Relaxed structures from a DFT study of an O vacancy near the interface of amorphous La2O3 on amorphous SiO2

They can include metastable forms and reference structures, such as a clean host or a free molecule. Learned potentials proposed many of the starting structures, and made any amorphous part.

A reaction's end (H2La36O123Si35), relaxed in r2SCAN:
196
Lattice="11 0 0 0 11 0 0 0 26.0342" pbc="T T T"
O 4.554 5.778 0.007
La 4.899 10.454 0.035
Si 1.376 3.883 0.07
O 5.737 8.098 0.256
O 0.934 8.192 0.328
La 1.339 0.848 0.465
O 7.409 10.841 0.543
O 9.969 0.438 0.805
La 8.732 2.978 0.795
O 2.75 3.333 0.818
O 0.135 3.279 0.917
La 10.335 6.433 0.931
O 3.016 10.407 1.07
La 2.81 7.058 1.383
O 6.09 3.272 1.525
O 8.798 4.966 2.208
La 7.256 9.001 2.414
O 5.387 10.572 2.404
O 0.917 6.118 2.601
O 9.527 8.304 2.6
La 6.458 5.34 2.75
O 1.292 0.874 2.908
O 8.585 2.021 2.868
O 4.103 5.747 2.916
La 10.06 0.012 3.28
La 2.724 3.853 3.296
La 6.329 1.558 3.406
O 2.7 8.294 3.401
La 3.159 10.595 3.46
O 6.394 7.504 3.965
O 3.985 2.171 4.11
La 9.609 3.904 4.275
La 0.209 7.567 4.267
O 7.9 10.276 4.335
O 6.913 4.049 4.506
O 1.008 3.664 4.838
O 10.161 1.631 5.021
La 4.012 7.16 4.966
O 0.309 9.84 4.961
O 3.593 4.93 5.592
O 6.316 1.431 5.736
La 1.316 1.493 5.689
O 10.037 5.761 5.666
La 7.449 8.505 5.979
O 3.026 10.626 5.955
O 1.822 7.355 6.148
La 5.341 3.499 6.187
La 8.467 0.992 6.405
La 1.466 5.078 6.766
O 5.293 8.155 6.809
La 1.276 9.444 7.125
O 8.772 3.11 7.484
O 9.05 8.007 7.582
O 7.364 10.278 7.594
La 4.868 10.528 7.603
O 1.531 2.699 7.671
O 10.535 0.16 7.799
La 8.881 5.674 7.882
O 6.328 4.98 8.036
O 5.03 1.989 8.251
O 10.983 5.176 8.628
O 2.827 10.058 8.686
O 2.955 5.237 8.854
La 4.851 6.716 9.02
La 10.553 2.681 9.095
La 9.127 9.819 9.101
La 7.035 2.939 9.213
La 3.174 2.786 9.383
O 5.247 9.057 9.762
O 8.781 1.332 9.966
O 8.649 4.409 10.092
H 0.401 8.729 10.301
La 1.277 5.827 10.486
H 8.824 7.445 10.649
O 1.164 3.499 10.716
La 3.052 9.785 10.884
O 2.759 1.14 11.03
O 6.074 6.476 11.092
O 3.187 7.215 11.057
O 6.541 2.47 11.522
O 4.143 3.795 11.53
O 8.595 9.949 11.478
La 6.546 8.74 11.597
La 8.111 5.387 12.015
La 8.512 1.187 12.215
O 5.104 10.546 12.338
Si 5.4 3.203 12.395
La 2.04 2.509 12.627
O 10.696 6.257 12.644
La 10.196 8.726 12.674
La 4.289 6.093 12.765
O 10.991 1.409 12.949
O 1.536 9.589 13.004
O 1.955 5.022 13.147
O 8.875 3.406 13.229
O 6.008 4.462 13.193
O 4.681 2.067 13.367
O 8.228 7.617 13.44
Si 4.852 0.454 13.623
Si 0.604 5.607 13.822
O 5.71 7.738 13.837
O 9.546 10.622 14.064
O 3.4 0.111 14.276
Si 10.63 0.756 14.403
Si 2.091 10.145 14.403
O 6.149 0.337 14.624
Si 7.12 7.747 14.624
Si 9.489 3.492 14.706
O 10.8 4.479 14.684
O 1.004 6.809 14.898
O 0.973 0.12 15.114
O 9.982 2.025 15.25
O 2.564 8.88 15.321
O 3.577 6.333 15.41
O 7.332 9.119 15.472
O 8.328 4.084 15.701
O 7.372 6.56 15.705
Si 2.281 7.349 15.722
Si 6.713 10.527 15.917
O 5.668 4.692 16.206
Si 7.261 5.104 16.366
Si 4.269 5.384 16.596
O 7.828 0.393 16.713
O 5.445 10.293 16.901
O 3.125 4.289 16.951
O 2.128 7.328 17.337
O 0.988 2.878 17.737
O 4.509 6.383 17.852
Si 8.302 1.153 18.049
O 7.626 5.16 17.961
O 9.912 1.334 18.124
O 7.583 2.596 18.192
Si 2.4 3.523 18.178
Si 3.367 7.414 18.395
Si 5.205 9.889 18.438
O 3.949 8.895 18.519
O 3.427 2.366 18.636
Si 10.772 2.549 18.764
O 9.782 3.829 18.926
Si 8.159 3.947 18.89
O 6.557 9.176 19.029
O 4.851 0.219 19.291
O 7.88 0.368 19.39
O 1.987 4.53 19.39
Si 3.779 1.302 19.799
O 2.882 6.935 19.833
Si 7.62 9.918 20.011
O 0.388 2.173 20.224
O 9.063 9.207 20.24
O 2.442 0.528 20.276
O 7.63 4.077 20.413
Si 2.532 5.529 20.535
O 4.413 2.165 21.02
Si 1.115 1.004 21.091
O 3.874 4.826 21.091
O 0.349 8.205 21.202
O 0.053 10.802 21.184
Si 10.271 9.403 21.328
O 6.829 10.1 21.401
O 1.508 5.927 21.735
Si 4.412 3.534 21.877
Si 7.469 3.818 21.993
O 2.88 8.087 22.244
Si 1.354 7.479 22.25
O 5.893 3.858 22.395
O 1.649 1.541 22.523
O 8.033 2.361 22.463
O 8.172 4.997 22.826
O 9.559 9.385 22.768
Si 6.316 10.082 22.899
O 4.763 9.685 23.116
O 3.504 3.337 23.206
Si 3.883 8.357 23.464
O 6.398 0.552 23.569
Si 2.465 2.182 23.774
O 4.922 7.179 23.822
O 0.833 7.757 23.752
O 7.181 9.023 23.76
Si 7.587 1.646 23.863
Si 8.763 8.692 23.963
O 8.997 7.117 24.052
Si 8.326 5.653 24.296
O 8.832 0.833 24.53
O 1.363 2.968 24.688
O 0.971 10.333 24.729
O 3.384 1.313 24.782
O 3.046 8.652 24.835
O 7.028 2.703 24.916
Si 1.338 8.817 24.944
O 6.873 5.92 25.011
O 9.235 4.874 25.328
Si 5.54 6.821 25.309
O 9.195 9.305 25.393
La 4.893 3.502 25.681
O 1.386 5.462 25.936
Si 8.85 10.84 25.86

A reaction's end (H2La36O123Si35), relaxed in r2SCAN:
196
Lattice="11 0 0 0 11 0 0 0 26.0342" pbc="T T T"
O 4.481 5.814 0
Si 1.297 3.936 0.081
La 4.87 10.48 0.084
O 5.661 8.128 0.274
O 0.865 8.236 0.309
La 1.286 0.895 0.438
O 7.354 10.854 0.562
O 9.906 0.489 0.823
La 8.659 3.02 0.839
O 0.043 3.314 0.895
O 2.662 3.412 0.862
La 10.253 6.497 0.934
O 2.964 10.448 1.081
La 2.745 7.112 1.348
O 5.934 3.331 1.579
O 8.703 4.994 2.232
O 9.51 8.368 2.528
La 7.25 9.102 2.528
O 5.33 10.656 2.462
O 0.839 6.151 2.606
O 1.201 0.977 2.828
La 6.343 5.432 2.769
O 8.433 2.031 2.92
O 4.023 5.84 2.928
La 10.051 0.127 3.269
La 2.608 4.024 3.342
O 2.585 8.342 3.321
La 6.173 1.69 3.434
La 3.02 10.612 3.467
O 6.354 7.56 3.983
La 0.217 7.703 4.209
La 9.443 4.075 4.333
O 3.626 2.221 4.351
O 6.775 4.059 4.492
O 8.046 10.169 4.481
O 0.893 3.911 4.933
O 0.557 10.04 4.899
O 10.15 1.779 4.983
La 4.005 7.393 5.004
La 1.283 1.659 5.614
O 3.67 5.109 5.647
O 9.418 6.117 5.565
O 6.253 1.43 5.727
O 3.456 9.969 5.834
O 1.707 7.389 6.028
La 7.607 8.282 6.053
La 8.437 0.98 6.322
La 5.301 3.576 6.285
La 1.652 5.171 6.89
O 5.486 7.978 6.903
La 1.543 9.532 7.094
O 8.768 3.079 7.512
La 5.051 10.51 7.542
O 1.57 2.73 7.61
O 7.495 10.27 7.564
O 10.619 0.223 7.74
La 8.846 5.61 7.927
O 6.381 4.921 8.067
O 8.878 7.894 8.052
O 5.154 1.996 8.271
O 0.023 5.135 8.624
O 2.931 10.82 8.588
H 2.428 7.932 8.784
O 3.092 5.073 8.871
La 10.606 2.668 9.034
La 4.874 6.687 9.007
La 9.258 9.922 9.102
La 7.061 2.918 9.274
La 3.149 2.375 9.359
O 5.143 9.096 9.748
O 8.872 1.297 10.025
O 8.637 4.457 10.184
La 1.465 5.749 10.435
H 0.297 8.782 10.507
O 1.213 3.395 10.69
La 2.987 9.716 10.708
O 6.258 6.525 11.114
O 2.728 0.999 11.191
O 3.331 7.124 11.188
O 4.167 3.676 11.506
O 8.637 9.74 11.454
O 6.545 2.29 11.556
La 6.447 8.77 11.63
La 8.113 5.304 12.146
La 8.553 1.102 12.236
Si 5.405 3.083 12.38
O 4.956 10.452 12.375
La 2.038 2.486 12.646
O 10.68 6.263 12.602
La 4.34 6.014 12.823
La 10.283 8.744 12.818
O 10.988 1.368 13.008
O 1.589 9.579 13.028
O 6.053 4.353 13.147
O 1.944 5.009 13.125
O 8.841 3.285 13.286
O 4.675 2.006 13.404
O 8.244 7.608 13.421
Si 4.811 0.391 13.654
Si 0.586 5.597 13.775
O 5.729 7.7 13.877
O 9.524 10.623 14.126
O 3.407 0.102 14.419
Si 2.115 10.117 14.442
Si 10.639 0.735 14.467
O 6.17 0.24 14.578
O 10.762 4.475 14.634
Si 7.154 7.722 14.627
Si 9.492 3.442 14.742
O 0.978 6.798 14.863
O 0.956 0.044 15.163
O 10.039 2.015 15.327
O 2.566 8.834 15.346
O 3.548 6.284 15.403
O 7.367 9.075 15.51
O 8.334 4.04 15.736
O 7.434 6.509 15.673
Si 2.256 7.306 15.713
Si 6.73 10.493 15.911
O 5.666 4.696 16.188
Si 7.266 5.079 16.374
Si 4.256 5.36 16.6
O 7.826 0.403 16.689
O 5.465 10.285 16.903
O 3.127 4.255 16.961
O 2.094 7.266 17.328
O 0.953 2.882 17.737
O 4.492 6.373 17.843
Si 8.273 1.149 18.045
O 7.601 5.154 17.972
O 9.881 1.326 18.151
O 7.556 2.594 18.199
Si 2.366 3.521 18.188
Si 3.34 7.401 18.375
Si 5.17 9.88 18.431
O 3.906 8.891 18.459
O 3.373 2.359 18.671
Si 10.745 2.548 18.773
O 9.753 3.826 18.938
Si 8.132 3.941 18.906
O 6.496 9.156 19.066
O 4.796 0.206 19.283
O 7.817 0.354 19.365
O 1.945 4.555 19.373
Si 3.741 1.289 19.822
O 2.871 6.948 19.828
Si 7.566 9.92 20.024
O 0.374 2.181 20.228
O 9.013 9.218 20.249
O 2.41 0.515 20.32
O 7.602 4.079 20.427
Si 2.502 5.543 20.524
O 4.392 2.156 21.034
Si 1.077 1.01 21.113
O 3.839 4.819 21.062
O 0.305 8.223 21.192
O 0.002 10.819 21.197
Si 10.223 9.417 21.334
O 6.792 10.142 21.418
O 1.483 5.951 21.725
Si 4.376 3.539 21.87
Si 7.427 3.849 22.011
Si 1.317 7.503 22.24
O 2.837 8.124 22.236
O 5.849 3.881 22.396
O 1.595 1.567 22.542
O 7.99 2.403 22.508
O 8.114 5.043 22.835
O 9.511 9.393 22.772
Si 6.267 10.123 22.913
O 4.712 9.726 23.114
O 3.454 3.368 23.192
Si 3.831 8.4 23.463
O 6.34 0.592 23.585
O 0.787 7.782 23.737
Si 2.415 2.227 23.78
O 4.869 7.223 23.824
O 7.131 9.066 23.777
Si 7.524 1.685 23.901
Si 8.712 8.725 23.979
O 8.94 7.149 24.088
Si 8.259 5.686 24.314
O 8.77 0.87 24.556
O 1.324 3.027 24.692
O 0.914 10.369 24.703
O 3.334 1.372 24.8
O 2.987 8.689 24.829
Si 1.278 8.853 24.925
O 6.953 2.727 24.964
O 6.803 5.955 25.018
Si 5.475 6.859 25.316
O 9.153 4.899 25.351
O 9.159 9.348 25.398
La 4.796 3.537 25.698
O 1.295 5.513 25.935
Si 8.794 10.871 25.88

A reaction's end (H2La36O123Si35), relaxed in HSE06 under constraints:
196
Lattice="11 0 0 0 11 0 0 0 26.0342" pbc="T T T"
Si 1.339 3.862 0.076
La 4.887 10.424 0.052
O 5.672 8.087 0.252
O 0.954 8.162 0.308
La 1.308 0.836 0.459
O 7.391 10.783 0.562
O 9.948 0.395 0.829
La 8.705 2.983 0.8
O 2.708 3.333 0.842
O 0.097 3.216 0.885
La 10.309 6.457 0.932
O 3.005 10.441 1.062
La 2.784 7.001 1.385
O 6.075 3.291 1.558
O 8.795 4.952 2.216
O 5.373 10.575 2.41
La 7.234 9 2.464
O 0.884 6.127 2.594
O 9.492 8.272 2.578
La 6.474 5.326 2.8
O 1.249 0.834 2.903
O 8.568 2.026 2.863
O 4.108 5.717 2.91
La 10.041 0.017 3.286
La 2.754 3.828 3.314
La 6.302 1.55 3.41
O 2.718 8.274 3.373
La 3.139 10.588 3.426
O 3.978 2.12 4.024
O 6.361 7.489 3.996
La 9.633 3.9 4.235
La 0.183 7.56 4.254
O 7.876 10.274 4.331
O 6.952 4.066 4.55
O 1.019 3.648 4.837
La 3.977 7.136 4.944
O 10.139 1.647 5.018
O 0.284 9.802 4.952
O 3.604 4.897 5.587
O 6.264 1.44 5.734
La 1.282 1.488 5.681
O 10.044 5.754 5.665
O 3.026 10.652 5.91
La 7.312 8.515 6.038
O 1.8 7.337 6.104
La 5.386 3.542 6.226
La 8.427 0.992 6.38
La 1.467 5.07 6.757
O 5.18 8.171 6.827
La 1.327 9.441 7.086
O 8.703 3.046 7.548
O 7.305 10.329 7.574
La 4.827 10.631 7.551
O 10.469 0.053 7.707
O 1.514 2.659 7.67
La 8.874 5.613 7.85
O 8.649 7.881 7.752
O 6.312 4.956 8.047
O 5.035 2.034 8.26
O 10.975 5.047 8.592
O 2.815 10.268 8.663
O 2.959 5.258 8.834
La 4.869 6.734 9.038
La 10.562 2.693 9.089
La 9.097 9.826 9.072
La 7.03 2.931 9.26
La 3.154 2.78 9.378
O 5.176 9.079 9.819
H 0.569 10.773 9.929
O 8.802 1.317 10.002
O 8.594 4.455 10.133
La 1.293 5.867 10.428
H 0.449 0.208 10.54
O 1.16 3.481 10.707
La 3.044 9.831 10.832
O 2.834 1.182 11.067
O 6.172 6.535 11.103
O 3.241 7.164 11.057
O 4.189 3.782 11.515
O 8.581 9.787 11.455
O 6.552 2.383 11.568
La 6.448 8.789 11.665
La 8.093 5.316 12.088
La 8.556 1.134 12.2
Si 5.412 3.157 12.4
O 5.007 10.521 12.415
La 2.04 2.538 12.61
La 4.295 6.059 12.745
O 10.653 6.244 12.678
La 10.206 8.693 12.823
O 0.029 1.41 13.002
O 1.517 9.605 13.007
O 1.948 5.035 13.136
O 6.036 4.431 13.165
O 8.872 3.341 13.25
O 4.658 2.074 13.4
O 8.195 7.58 13.419
Si 4.788 0.463 13.679
Si 0.595 5.592 13.821
O 5.69 7.686 13.864
O 9.511 10.663 14.043
O 3.332 0.157 14.339
Si 10.624 0.753 14.434
Si 2.062 10.135 14.418
Si 7.107 7.719 14.624
O 6.086 0.326 14.669
Si 9.495 3.466 14.72
O 10.806 4.447 14.674
O 0.989 6.794 14.901
O 0.907 0.034 15.165
O 9.991 2.016 15.292
O 2.57 8.849 15.288
O 3.559 6.3 15.405
O 7.323 9.117 15.43
O 8.334 4.09 15.694
O 7.398 6.559 15.722
Si 2.277 7.33 15.712
Si 6.701 10.508 15.927
O 5.678 4.705 16.206
Si 7.272 5.101 16.379
Si 4.266 5.373 16.597
O 7.828 0.382 16.695
O 5.47 10.242 16.94
O 3.143 4.266 16.965
O 2.124 7.329 17.324
O 0.997 2.85 17.74
O 4.499 6.384 17.84
Si 8.307 1.134 18.035
O 7.638 5.138 17.971
O 9.914 1.311 18.127
O 7.598 2.579 18.192
Si 2.407 3.494 18.182
Si 3.355 7.403 18.39
O 3.938 8.878 18.538
Si 5.204 9.857 18.475
O 3.429 2.332 18.628
Si 10.78 2.523 18.764
O 9.796 3.808 18.916
Si 8.177 3.923 18.897
O 6.538 9.136 19.085
O 4.846 0.195 19.309
O 7.869 0.331 19.352
O 1.991 4.493 19.394
Si 3.778 1.284 19.805
O 2.861 6.905 19.815
Si 7.624 9.904 20.018
O 0.385 2.15 20.226
O 9.068 9.199 20.235
O 2.442 0.52 20.289
O 7.666 4.046 20.423
Si 2.519 5.508 20.532
O 4.407 2.165 21.011
Si 1.116 0.992 21.102
O 3.859 4.818 21.098
O 0.343 8.193 21.194
O 0.061 10.787 21.191
Si 10.272 9.394 21.325
O 6.865 10.141 21.413
O 1.494 5.917 21.725
Si 4.41 3.527 21.874
Si 7.471 3.805 22.003
Si 1.351 7.469 22.237
O 2.874 8.076 22.218
O 5.893 3.857 22.365
O 1.649 1.536 22.53
O 8.014 2.352 22.503
O 8.163 4.983 22.841
O 9.554 9.38 22.758
Si 6.317 10.078 22.894
O 4.763 9.675 23.062
O 3.516 3.32 23.207
Si 3.876 8.361 23.432
O 6.384 0.531 23.596
O 0.843 7.756 23.737
O 7.174 9.008 23.741
Si 2.467 2.18 23.779
O 4.903 7.182 23.803
Si 7.554 1.639 23.897
Si 8.754 8.685 23.947
O 8.994 7.112 24.026
Si 8.305 5.665 24.3
O 8.799 0.844 24.579
O 1.364 2.971 24.682
O 0.954 10.32 24.744
O 3.374 1.321 24.798
O 3.046 8.678 24.798
O 6.976 2.687 24.945
Si 1.344 8.81 24.933
O 6.856 5.957 25.002
Si 5.504 6.819 25.293
O 9.192 4.897 25.356
O 9.183 9.296 25.374
La 4.853 3.486 25.735
Si 8.827 10.813 25.88
O 1.329 5.437 25.961
O 4.517 5.76 25.995

A reaction's end (H2La36O123Si35), relaxed in HSE06:
196
Lattice="11 0 0 0 11 0 0 0 26.0342" pbc="T T T"
Si 1.356 3.873 0.072
La 4.912 10.449 0.06
O 5.663 8.108 0.259
O 0.954 8.188 0.297
La 1.327 0.842 0.466
O 7.402 10.795 0.574
O 9.957 0.42 0.839
La 8.73 3.004 0.811
O 2.725 3.344 0.841
O 0.115 3.225 0.882
La 10.328 6.469 0.916
O 3.024 10.427 1.077
La 2.809 7.093 1.382
O 6.057 3.367 1.559
O 8.835 4.948 2.231
O 5.387 10.648 2.43
O 9.466 8.226 2.549
La 7.248 9.059 2.54
O 0.939 6.184 2.579
La 6.497 5.425 2.766
O 1.258 0.834 2.906
O 8.542 2.04 2.887
O 4.136 5.789 2.912
La 10.054 0.054 3.298
La 2.748 3.942 3.295
La 6.26 1.677 3.376
O 2.79 8.326 3.381
La 3.169 10.604 3.434
O 6.37 7.546 4.042
O 3.879 2.176 4.101
La 0.129 7.538 4.242
La 9.579 3.907 4.28
O 7.95 10.217 4.439
O 6.895 4.169 4.514
O 0.994 3.745 4.796
O 0.264 9.783 4.894
O 10.182 1.661 5.031
La 4 7.178 4.966
La 1.385 1.569 5.573
O 6.381 1.587 5.643
O 3.587 4.954 5.583
O 9.972 5.802 5.654
O 2.998 10.654 5.974
O 1.77 7.353 6.092
La 7.386 8.494 6.123
La 5.371 3.579 6.223
La 8.427 0.98 6.376
La 1.465 5.108 6.753
O 5.219 8.169 6.896
La 1.269 9.476 7.016
O 8.748 3.087 7.531
O 1.6 2.692 7.587
O 7.318 10.316 7.597
La 4.797 10.474 7.739
O 10.535 0.182 7.763
O 8.821 7.919 7.837
La 8.857 5.595 7.863
O 6.278 4.967 8.036
O 5.071 1.995 8.25
O 10.961 5.073 8.588
O 2.721 9.911 8.691
O 2.939 5.267 8.839
La 10.635 2.549 8.951
La 4.816 6.745 9.076
La 9.175 9.9 9.155
La 3.211 2.827 9.328
La 7.042 2.944 9.268
O 5.111 9.12 9.823
O 8.774 1.342 9.878
O 8.5 4.58 10.155
H 10.959 8.125 10.339
La 1.228 5.776 10.469
O 1.154 3.441 10.644
O 2.803 1.148 10.913
La 2.863 9.823 10.905
H 10.78 10.601 11.018
O 6.09 6.554 11.133
O 3.155 7.156 11.094
O 8.379 9.772 11.414
O 4.227 3.747 11.47
O 6.594 2.34 11.579
La 6.326 8.828 11.721
La 8.754 1.147 12.105
La 8.04 5.33 12.154
Si 5.433 3.112 12.382
La 2.075 2.509 12.544
O 4.788 10.451 12.495
O 10.657 6.27 12.631
La 10.213 8.818 12.66
La 4.273 6.041 12.756
O 1.906 4.997 13.102
O 1.508 9.62 13.097
O 0.127 1.529 13.171
O 8.876 3.327 13.247
O 6.014 4.394 13.171
O 4.623 2.043 13.36
O 8.199 7.61 13.391
Si 4.7 0.447 13.731
Si 0.569 5.604 13.795
O 5.692 7.637 13.9
O 9.537 10.72 13.98
O 3.249 0.232 14.449
Si 10.624 0.787 14.518
Si 2.021 10.15 14.519
Si 7.132 7.724 14.615
O 6.016 0.302 14.682
Si 9.478 3.469 14.727
O 10.758 4.491 14.672
O 1.003 6.794 14.872
O 0.835 10.987 15.285
O 9.942 2.033 15.363
O 3.547 6.296 15.409
O 2.57 8.858 15.352
O 7.333 9.135 15.405
O 8.304 4.097 15.68
O 7.44 6.578 15.727
Si 2.264 7.324 15.721
Si 6.683 10.503 15.926
O 5.68 4.737 16.204
Si 7.275 5.122 16.381
Si 4.262 5.382 16.603
O 7.804 0.4 16.677
O 3.15 4.263 16.975
O 5.477 10.206 16.958
O 2.102 7.297 17.334
O 0.997 2.841 17.743
O 4.491 6.391 17.846
Si 8.294 1.137 18.024
O 7.643 5.146 17.974
O 9.902 1.305 18.135
O 7.592 2.583 18.2
Si 2.405 3.491 18.186
Si 3.335 7.398 18.395
O 3.911 8.877 18.544
Si 5.191 9.839 18.491
O 3.427 2.33 18.636
Si 10.775 2.517 18.764
O 9.797 3.806 18.913
Si 8.179 3.929 18.897
O 6.514 9.113 19.123
O 4.838 0.186 19.313
O 7.846 0.316 19.326
O 1.983 4.489 19.4
Si 3.775 1.279 19.809
O 2.853 6.901 19.824
Si 7.615 9.902 20.022
O 0.38 2.146 20.228
O 9.064 9.204 20.233
O 2.438 0.517 20.294
O 7.677 4.059 20.428
Si 2.513 5.503 20.537
O 4.41 2.156 21.014
Si 1.113 0.992 21.106
O 3.853 4.809 21.1
O 0.342 8.195 21.186
O 0.057 10.787 21.201
Si 10.268 9.393 21.322
O 6.882 10.166 21.425
O 1.497 5.922 21.736
Si 4.412 3.521 21.873
Si 7.474 3.824 22.006
Si 1.354 7.48 22.232
O 2.875 8.093 22.213
O 5.894 3.861 22.362
O 1.652 1.538 22.532
O 8.026 2.379 22.52
O 8.148 5.013 22.846
O 9.549 9.37 22.754
Si 6.32 10.108 22.9
O 4.765 9.703 23.055
O 3.527 3.314 23.212
Si 3.879 8.388 23.424
O 6.385 0.561 23.603
O 0.841 7.777 23.729
Si 2.474 2.175 23.782
O 4.915 7.216 23.796
O 7.173 9.044 23.762
Si 7.56 1.664 23.911
Si 8.751 8.705 23.96
O 8.974 7.13 24.065
Si 8.287 5.678 24.312
O 8.803 0.865 24.59
O 1.377 2.975 24.684
O 0.961 10.346 24.739
O 3.378 1.317 24.805
O 3.047 8.699 24.789
Si 1.345 8.833 24.921
O 6.982 2.705 24.966
O 6.834 5.956 25.015
Si 5.493 6.846 25.292
O 9.179 4.906 25.361
O 9.203 9.324 25.375
La 4.856 3.535 25.716
Si 8.837 10.834 25.89
O 1.341 5.447 25.956
O 4.488 5.799 25.985
